First-principles data

DFT-PBE run on orthorhombic Sn2CuAg5 (Pmm2), +0.75% [100] uniaxial strain finished: density of states N(E) averaged over approximately EF ± 0.2 eV = 0.290 states/eV per atom, energy difference ΔE with respect to the unstrained lattice = 0.671 meV/atom, tension-positive uniaxial stress = 0.599 GPa
DFT-PBE run on W2PtNi (Pmmm), +1% biaxial strain in the (001) plane finished: density of states N(E) averaged over approximately EF ± 0.2 eV = 0.822 states/eV per atom, average band velocity magnitude at EF = 3.482 10⁵ m/s, energy difference ΔE with respect to the unstrained lattice = 5.201 meV/atom, average of the two in-plane principal stresses (tension taken as positive) = 5.546 GPa
DFT-PBEsol run on trigonal Ru2CoSi6 (P-3m1) finished: density of states N(E) averaged over approximately EF ± 0.2 eV = 0.419 states/eV per atom
DFT-PBEsol run on cubic perovskite potassium bismuthate finished: density of states N(E) averaged over approximately EF ± 0.2 eV = 0.387 states/eV per atom